Calculated properties

| crystal | case | method | remark | distance from the Mg atom to its nearest neighbour, Se (charge 0) [Å] |
|---|---|---|---|---|
| orthorhombic Sb2Se3 | Mg_i | DD-RSH-CAM | the guest may have taken a host atom's site | 2.49 |